indium gallium oxide (amorphous, 1 In per 5 Ga), In atom (neighbours O at 2.05, 2.09, 2.13, 2.18, 2.30 and 2.36 Å; nearest metal Ga at 2.99 Å; 2.71 Å from the defect) at an O vacancy with one H 3.1 Å away (charge 0; as a hydroxyl; the missing O was bonded to 1 In and 2 Ga; the metals nearest to the vacant site are Ga at 1.5 Å, Ga at 1.5 Å, Ga at 3.0 Å, In at 3.0 Å and In at 3.4 Å) by HSE06 on r²SCAN geometries (remark: a learned potential made the glass; this form is never the stable one in HSE06) => s-like net spin within the atom's PAW radius 0.002 electrons, p-electron spin moment of the atom within its PAW sphere 0.001 electrons, d-orbital spin population in the atom's PAW sphere 0.001 electrons
amorphous indium gallium zinc oxide with an atomic ratio of In:Ga:Zn = 2:1:3, Zn atom (bonded to 4 O; 3.21 Å from the defect) at two interstitial H from a split H2 (charge 0; as one H on metal and a hydroxyl; the metals nearest to either H are Zn at 1.7 Å, Zn at 1.8 Å, Zn at 2.2 Å, In at 2.6 Å and In at 2.8 Å) by r²SCAN (remark: not checked against measurements; a learned potential made the glass; with the core hole its sign may differ) => initial-state Zn 1s core-level shift (CLS) from the mean Zn binding energy in the defect-free film -0.45 eV, initial-state Zn 1s core-level binding energy shift relative to the same atom in the defect-free structure 0.01 eV